DFT results

C3 Nb1 Si2 (P3m1, #156) by DFT (PBEsol) → formation enthalpy 0.03 eV/atom
Hf2B3C (Imm2) by DFT (r2SCAN) → formation enthalpy -0.68 eV/atom
Al4 N3 P1 (P-43m, #215) by DFT (PBEsol) → V/N 12.6 Å^3/atom
K1 Rb1 S1 (F-43m, #216) by TPSS → calculated minimum direct energy gap 2.861 eV
Ba2OsBiO6 (R-3), -0.75% uniaxial strain along [1-100] by hybrid DFT (HSE06) (remark: not the ground state; doubtful: the cells may differ in a second way, such as a distortion that only some of them made, so their differences needn't come from the stated change) → lowest Γ-point phonon frequency excluding acoustic modes (imaginary reported as negative) 11.44 cm⁻¹
Ga1 Y3 (P4/mmm, #123) by DFT (LDA) → average DOS within approximately ±0.2 eV of the Fermi level 1.052 states/eV per atom, average band velocity magnitude at EF 2.753 10⁵ m/s
As2 V1 Zr1 (P6_3mc, #186), same cell size and shape as ZrTiAs2 by hybrid DFT (HSE06) → calculated VBM–CBM gap 0.00 eV
Ge1 O4 Ti1 (I-4m2, #119) by DFT (r2SCAN) → aggregate shear-wave velocity VS 4.123 km/s, elastic Debye temperature θD 618.2 K
Ag1 Au1 Pt2 (P2/m, #10), (001) biaxial strain, ε = +2% by DFT (r2SCAN) → unit cell dimension a 4.958 Å, cell parameter along the b axis 2.859 Å, lattice constant c 4.929 Å, calculated density 17.52 g/cm^3, average nearest-neighbour interatomic distance 2.849 Å, minimum first-shell distance around Ag 2.849 Å
Al1 Au2 Mg1 Zn1 (P3m1, #156) by DFT (PBEsol) → lowest Γ-point phonon frequency excluding acoustic modes (imaginary reported as negative) 72.94 cm⁻¹, basal-plane ρe-ph at 300 K 7.773 μΩ cm, phonon-limited electrical resistivity ρc at 300 K 8.502 μΩ cm, electron-phonon coupling constant λ 0.274, 300 K electron mean free path 18.33 nm
wurtz-kesterite Cu2ZnSiS4 by WC → calculated minimum direct energy gap 1.564 eV; vs measured: Cu2ZnSiS4 (wurtz-stannite, Pmn21): smallest direct gap = 3.32 eV (300 K)
Mo1 P1 (P-6m2, #187) by optB88-vdW → average DOS within approximately ±0.2 eV of the Fermi level 0.414 states/eV per atom, average band velocity magnitude at EF 5.897 10⁵ m/s
Ag1 Au1 Hf8 Rh2 (I4/mmm, #139), under biaxial strain of -3% in the (110) plane, other dimensions fixed by hybrid DFT (HSE06) → average DOS within approximately ±0.4 eV of the Fermi level 0.423 states/eV per atom, total energy per atom referenced to zero strain 37.62 meV per atom, average in-plane normal stress (+ tensile, − compressive) -10.73 GPa
Al1 Au1 Ni1 Zr1 (P-3m1, #164) by PET-OMat-S (machine-learned potential) → V/N 16.8 Å^3/atom
Ga4AlSb4As (Imm2) by DFT (PBEsol) → V/N 27.5 Å^3/atom
Ag2CO3 (P21/m), at 7.5 GPa by DFT (PBEsol) (remark: without LO-TO splitting) → maximum zone-center phonon frequency (no LO-TO splitting) 1537 cm⁻¹
Cu1 Pd2 Ti1 (I4/mmm, #139), same cell size and shape as HfPd2Cu by DFT (r2SCAN) → average DOS within approximately ±0.2 eV of the Fermi level 0.505 states/eV per atom, average band velocity magnitude at EF 3.985 10⁵ m/s, ħω_p (directional average) 4.017 eV, in-plane Drude plasma frequency 3.789 eV, orientationally averaged ρλ figure of merit 14.03 10⁻¹⁶ Ω m², basal-plane ρλ 16.09 10⁻¹⁶ Ω m²
Ba2 Fe1 Li1 (R3m, #160) by hybrid DFT (HSE06) → net magnetic moment μ 0.00 μB per atom
Hg1 Mg2 S4 Zn1 (P3m1, #156) by DFT (PBEsol) → calculated minimum direct energy gap 1.108 eV
Hf1 O7 Si2 V1 (C2, #5), P = 3 GPa by PET-OMat-S (machine-learned potential) (remark: without LO-TO splitting) → maximum zone-center phonon frequency (no LO-TO splitting) 1166 cm⁻¹
CsScTe2 (C2/c) by DFT (LDA) → calculated VBM–CBM gap 1.12 eV
As1 Bi1 P1 Sb1 Ti4 (P2/m, #10), under biaxial strain of +3% in the (001) plane, other dimensions fixed by DFT (PBEsol) → lowest Γ-point phonon frequency excluding acoustic modes (imaginary reported as negative) 57.02 cm⁻¹
Ga1 O3 Y1 (R32, #155) by DFT (r2SCAN) → effective mass of electrons 0.38 mₑ
In6 S5 Te1 (Cm, #8) by rVV10 → polycrystalline shear modulus in the Voigt-Reuss-Hill approximation 12.83 GPa, Young's modulus E in the Hill approximation 33.29 GPa, ω_max(Γ) of the simulation cell 279.1 cm⁻¹, enthalpy of mixing ΔH_mix from the R-3m end members InTe and InS 11.63 meV per atom, ν_VRH 0.297